We ran PBE on MoCoNiCu (#119) and found that its a-axis length is 3.589 Å, its length of lattice vector c is 7.515 Å, its theoretical density is 9.505 g cm⁻³, its average nearest-neighbor distance ⟨dNN⟩ is 2.538 Å and its shortest nearest-neighbor distance is 2.538 Å.
When α-cristobalite SiO2 (P41212) is calculated with PBEsol, the a-axis length is 5.031 Å, the length of lattice vector c is 7.015 Å, the theoretical density is 2.247 g cm⁻³, the average nearest-neighbor distance ⟨dNN⟩ is 1.619 Å and the shortest nearest-neighbor distance is 1.619 Å. Experiment gives it a = 4.971, c = 6.918 Å (tetragonal) and a density of 2.26 g/cm³ (cristobalite, X-ray density, phase in fly ash sintered at 1200 C, X-ray diffraction).
When Al_Cd in ordered Cd0.5Zn0.5Te (#160) (dopant: Al, 14.3%) is calculated with r2SCAN, the a-axis length is 4.473 Å, the length of lattice vector c is 22.02 Å, the average nearest-neighbor distance at the 4-coordinate dopant site is 2.653 Å and the per-atom volume change ΔV/V0 is -0.091 %.
We ran PBE on Hf_Zr in ordered Zr0.5Ti0.5Si2 (#22) (sublattice concentration 1/6) and found that its a-axis length is 4.963 Å, its unit cell dimension b is 8.500 Å, its length of lattice vector c is 8.791 Å, its average nearest-neighbor distance at the 10-coordinate dopant site is 2.762 Å and its per-atom volume change ΔV/V0 is -0.256 %.
We ran PBE on Cs2LiSbBr6 (Amm2) and found that its a-axis length is 11.97 Å, its unit cell dimension b is 7.930 Å, its length of lattice vector c is 7.993 Å, its theoretical density is 3.825 g cm⁻³, its average nearest-neighbor distance ⟨dNN⟩ is 2.926 Å and its average nearest-neighbor distance for bromine atoms is 2.743 Å.
When As_Se (site 8 of 8) in Cd5Hg2ZnSe8 (#1) (sublattice concentration 1/16) is calculated with r2SCAN, the a-axis length is 4.252 Å, the unit cell dimension b is 8.245 Å, the length of lattice vector c is 13.50 Å, the average nearest-neighbor distance at the 4-coordinate dopant site is 2.583 Å and the per-atom volume change ΔV/V0 is -0.271 %.
We ran PBEsol on Hf substituting for Lu in rock-salt LuBi (Fm-3m) (25% Hf) and found that its a-axis length is 6.057 Å, its average nearest-neighbor distance at the 6-coordinate dopant site is 3.028 Å and its per-atom volume change ΔV/V0 is -3.645 %.
We ran PBEsol on Ga2AlSb3 (#119) (at a (001) biaxial strain of -1%) and found that its a-axis length is 4.300 Å and its length of lattice vector c is 18.51 Å.
When ordered Ga0.5Al0.5P (#160) is calculated with r2SCAN, the a-axis length is 3.862 Å and the length of lattice vector c is 37.83 Å.
When GeBi2Te4 (R3m) is calculated with rev-vdW-DF2, the a-axis length is 4.354 Å, the length of lattice vector c is 41.67 Å, the theoretical density is 7.290 g cm⁻³, the average nearest-neighbor distance ⟨dNN⟩ is 3.041 Å and the average interlayer distance d is 13.89 Å. When GeBi2Te4 (trigonal, R-3m) is measured, the density is 7.512 g/cm³ (X-ray density).
We ran PBE on ZnHgSTe (P3m1) and found that its a-axis length is 4.308 Å, its length of lattice vector c is 7.016 Å, its theoretical density is 6.267 g cm⁻³, its average nearest-neighbor distance ⟨dNN⟩ is 2.498 Å and its average bond length from Te to its 4 closest atoms is 2.705 Å.
When stannous oxide (SnO) (#59) (at a (100) biaxial strain of -1.6%) is calculated with rev-vdW-DF2, the a-axis length is 3.777 Å, the unit cell dimension b is 3.931 Å and the length of lattice vector c is 4.672 Å.
When AuCu3-type YIn3 (Pm-3m) is calculated with r2SCAN, the a-axis length is 4.618 Å, the theoretical density is 7.305 g cm⁻³, the average nearest-neighbor distance ⟨dNN⟩ is 3.266 Å and the shortest nearest-neighbor distance is 3.266 Å. Experimentally, it has a = 4.594 Å (300 K, X-ray diffraction).
When Sb_Si (site 2 of 5) in SnSi5C6 (#156) (sublattice concentration 1/20) is calculated with PBEsol, the a-axis length is 3.183 Å, the length of lattice vector c is 15.65 Å, the average nearest-neighbor distance at the 4-coordinate dopant site is 2.083 Å and the per-atom volume change ΔV/V0 is 1.626 %.
We ran r2SCAN on Bi_Ru in pyrite-type ruthenium diselenide (sublattice concentration 1/8) and found that its a-axis length is 6.101 Å, its average nearest-neighbor distance at the 6-coordinate dopant site is 2.808 Å and its per-atom volume change ΔV/V0 is 6.697 %.
When CoFe (#166) is calculated with PBEsol, the a-axis length is 2.493 Å and the length of lattice vector c is 12.09 Å.